At the r²SCAN level, a (001)-oriented Nb5 Ta2 W5 surface (space group C2/m) shows an E_ads(H) from r2SCAN of -1.13 eV, an E_ads(N) from r2SCAN of -2.29 eV and a hydrogen adsorption energy minus nitrogen adsorption energy with the r2SCAN meta-GGA functional of 1.16 eV.

According to PET-MAD, by classical dynamics at 300 K, Cu1 N2 Zr4 (space group Cmcm) (temperature: 1600) has a linear thermal expansivity at room temperature by molecular dynamics using a universal machine-learned force field of 9.0 ×10⁻⁶ K⁻¹.

According to r2SCAN+U+rVV10, Ni4 O8 Sr1 (space group R-3m) has a bulk modulus B0 of 105 GPa.

According to G0W0 with the Bethe-Salpeter equation (from r2SCAN), Ag1 F2 Li1 (space group R-3m) has a lowest zero-momentum exciton energy EX (G0W0/BSE) of 4.04 eV and a calculated binding energy of the exciton associated with the optical gap of 1.33 eV.

At the r2SCAN+rVV10 level, the (010) surface of SrSeO4 (space group P21/c) (remark: about 0.4 eV more on a face of like energy) shows an electron affinity (semilocal DFT) of 3.13 eV and an ionization potential (semilocal DFT) of 7.73 eV.

According to r²SCAN, Cu2HgSnTe4 (space group I-42m) has an E_f of -0.19 eV atom⁻¹.

According to r²SCAN, Cu1 Ni2 Ti1 (space group Pmmn) has an E_f of -0.33 eV atom⁻¹.

At the r²SCAN level, Sn16PoS31 (space group R3m) shows a shear modulus μ of 29 GPa and an E of 71 GPa.

At the HSE06 level, C2 Li2 (space group Immm) shows a calculated band gap Eg of 4.73 eV.

According to the study of a defect (r2SCAN, against HSE06's band edges), the Alᵢ defect in N11 Si6 Y3 (space group P4bm) has a formation energy of the defect with the Fermi level at mid-gap, under growth conditions that favour it of 2.91 eV and an interstitial formation energy at mid-gap (elemental reference) of 1.91 eV.

At the DD-RSH-CAM level, alpha-quartz SiO₂ shows an offset of the lowest direct gap above the band gap calculated with DD-RSH-CAM of 0.30 eV.

According to r²SCAN, Ga1 O2 Rb1 (space group Pbca) has a shear modulus μ of 33 GPa and an E of 85 GPa.